When Ga$_4$TeSe$_3$ (space group P3m1, trigonal) (+0.5% uniaxial strain along [0001]) is calculated with r2SCAN+D3(BJ), the electron band mass is 0.12 m_e. When Ge$_3$SiO$_8$ (space group P2/m, monoclinic) (at 10 GPa) is calculated with DFT-r2SCAN, the electron band mass is 0.34 m_e. When ZnSiCS (space group P3m1, trigonal) (on the lattice of CdSiCS) is calculated with DFT-PBEsol, the electron band mass is 0.16 m_e. When GeSi$_3$O$_8$ (space group C2, monoclinic) is calculated with DFT-PBEsol, the electron band mass is 0.62 m_e. We ran DFT (LDA) on Pb$_2$SnZrS$_2$O$_4$ (space group I4/m, tetragonal) and found that its electron band mass is 0.19 m_e. When Al3P2As (space group C222) is calculated with DFT-PBEsol, the electron band mass is 0.30 m_e. We ran DFT-PBE on W$_2$MoS$_4$Se$_2$ (space group Cm, monoclinic) (remark: doubtful) and found that its electron band mass is 0.57 m_e. We ran DFT-PBE on Si$_2$GeO$_6$ (space group C2, monoclinic) (+1.5% biaxial strain in the (001) plane) and found that its electron band mass is 0.54 m_e. We ran DFT-PBE on Cs$_2$Cu$_2$TiSe$_4$ (space group P4$_2$/mcm, tetragonal) (at 1.5 GPa) and found that its electron band mass is 0.77 m_e. When rutile HfO$_2$ (space group P4$_2$/mnm, tetragonal) (+1.6% biaxial strain in the (001) plane, other dimensions held) is calculated with rSCAN, the electron band mass is 0.76 m_e. We ran DFT-PBEsol on an isolated sheet of GaS and found that its electron band mass is 0.21 m_e. We ran DFT-PBE on Sn3GeSi2N8 (space group Pm) (-0.75% uniaxial strain along [010]) and found that its electron band mass is 0.24 m_e.